DFT results

According to r²SCAN, monoclinic Ga2Mg2O5 (No. 12) has an electron effective mass for density of states calculations of 0.33 m₀, a smallest principal value of the conduction-band effective mass tensor of 0.30 m₀, an effective electron mass mn* in the direction of largest mass of 0.36 m₀, a vertical energy gap from the conduction band edge to the next band up of 2.21 eV, a m*_DOS,h of 11.45 m₀ and a smallest principal effective mass of holes of 2.94 m₀.
At the PBEsol, harmonic level, monoclinic CoNiLi2O4 (No. 10) shows a lowest zone-centre optic phonon wavenumber calculated with PBEsol (negative when imaginary) of 186 1/cm, a PBEsol wavenumber of the highest mode at q = 0 with no LO-TO correction of 569 1/cm, a lowest phonon frequency at cell-doubling q-points (PBEsol, negative if imaginary) of 82 1/cm, a largest imaginary phonon frequency from PBEsol (shown as negative, 0 if none) of 0 1/cm, a maximum phonon frequency (PBEsol) of 599 1/cm and a PBEsol mean phonon frequency ⟨ω⟩ of 378 1/cm.
According to r²SCAN with independent particles and HSE06's gap, where absorption reaches 1 per μm, TlAsSe2 (Cm) (gap: HSE06, wavelength: 589, thickness: 500) (remark: by direct transitions alone, 0.13 eV above the indirect gap) has an E(α = 1 μm⁻¹) of 0.62 eV.
At the r²SCAN+rVV10, averaged at 300 K level, tetragonal YOBr (No. 129) shows a direction-averaged hole mass of 1.67 m₀.
According to r²SCAN, orthorhombic Ta3CaON5 (No. 63) has a magnetic moment per atom of 0.0 μB per atom.
According to r²SCAN, Hf3Rh4 (R-3) has a solar absorptivity of a planar surface of 45 %, a localized surface plasmon resonance quality factor −ε1/ε2 at 633 nm of 0.00, a R at 633 nm of 52 %, a daylight transmittance at a film thickness of 10 nm of 27 %, a reflectivity difference ΔR between polarisations at λ = 633 nm of 1 points and a ratio of the two largest principal plasma energies (smaller/larger) of 0.94.
At the HSE06 level, orthorhombic Cs2Te3 (No. 36) shows a calculated minimum direct band gap of 1.27 eV and a calculated band gap including spin-orbit coupling of 1.10 eV.
At the r²SCAN level, tetragonal HoLa3O4Te2 (No. 99) (temperature: 300) shows a max. principal κL (300 K, BTE, r2SCAN) of 5.75 W m-1 K-1, an isotopically pure average lattice thermal conductivity at 300 K (r2SCAN, BTE) of 4.41 W m-1 K-1, a four-phonon scattering rate of heat-carrying phonons normalized to their total rate at 300 K (Boltzmann equation, r2SCAN functional) of 11 % and a Λ50 at 300 K (phonon BTE, r2SCAN) of 8.4 nm.
At the r²SCAN+rVV10 with independent particles and G0W0's gap, at long wavelengths level, orthorhombic SnNaTeI (No. 25) (gap: G0W0, wavelength: 1064, thickness: 500) shows an independent-particle refractive index in the long-wavelength limit of 4.11 and a long-wavelength birefringence in the independent-particle approximation of 1.498.
At the r²SCAN+rVV10 level, orthorhombic SnCs2O3 (No. 63) shows a formation enthalpy of -1.8 eV atom⁻¹.
According to r²SCAN, hexagonal Ga4ThCa (No. 191) has an electrical resistivity at 300 K of 53 μΩ·cm.
At the G0W0 from r²SCAN level, rhombohedral TaScMg2O6 (No. 146) (gap: G0W0) shows a calculated lowest direct QP bandgap (G0W0, before subtracting the exciton binding energy) of 7.18 eV.